| Formula | Space group | System | Method | Remark | Result |
|---|---|---|---|---|---|
| tetragonal BeCdSe₂ | No. 122 | - | PET-MAD-S 1.6 (machine-learned potential) | - | arithmetic mean of the Voigt and Reuss shear moduli 30.42 GPa; Hill-averaged Young's modulus 78.22 GPa; elastic stiffness constant C11 92.95 GPa; elastic stiffness constant C12 48.10 GPa; elastic stiffness constant C13 47.56 GPa; elastic stiffness constant C33 77.41 GPa |
| CoTi2Cu2 | P-3m1 | - | MACE-MPA-0 (machine-learned potential) | - | elastic stiffness constant C11 144.3 GPa; elastic stiffness constant C12 108.0 GPa; elastic stiffness constant C13 99.97 GPa; elastic stiffness constant C33 193.6 GPa; elastic stiffness constant C44 18.51 GPa |
| YPd5Se | P4/mmm | -1.5% uniaxial strain along [001] | PET-OMAD-S (machine-learned potential) | - | E_strain 1.433 meV/atom; applied uniaxial stress (σ > 0 for tension) -1.781 GPa |
| monoclinic Sn₂Si₄GeC | No. 6 | +3.38% shear strain between [001] and [010] | r²SCAN | - | mean nearest-neighbor separation 2.202 Å; minimum first-shell distance around Sn 2.324 Å; longest Sn bond length in the first coordination shell 2.734 Å |
| rhombohedral NbSn₂S₃Se₃ | No. 146 | at 2 GPa | r²SCAN | doubtful: the average over energy may be far from the value at the Fermi level itself, and can even change the other way | density of states within about 0.2 eV of the Fermi energy 0.224 states/eV per atom |
| tetragonal Sc₄ZrAg | No. 123 | +2.4% biaxial strain in the (001) plane | MACE-MPA-0 (machine-learned potential) | - | E_strain 5.097 meV/atom; mean in-plane normal stress in the tension-positive convention 1.455 GPa |
| orthorhombic hafnium oxide | No. 31 | - | MVS | doubtful | m_e* 1.12 m0 |
| Ca3MgFe2O9 | P-3m1 | - | TASK | - | maximum site-projected spin moment 2.689 μB |
| tetragonal MnRu₅Si₄ | No. 123 | - | PBEsol+DMFT | not the ground state | largest long-lived d-shell local moment in the paramagnetic state 3.500 μB; maximum instantaneous local moment of a d shell 3.683 μB |
| Cs2KSnOF5 | I4mm | - | SevenNet-l3i5+D3(BJ) (machine-learned potential) | - | min. optical phonon freq. at Γ (imag. as negative) 26.15 cm^-1 |
| CeNI | - | ultrathin sheet | GGA-PBEsol | - | mean nearest-neighbor separation 2.642 Å; vertical distance between the top and bottom atoms 6.029 Å; a 3.960 Å; mean distance between the cerium site and the 4 closest atoms 2.270 Å |
| Hf4Pt2In5 | P2/m | -0.75% biaxial strain in the (001) plane | PET-OMAD-S (machine-learned potential) | - | atomic volume 20 Å³/atom |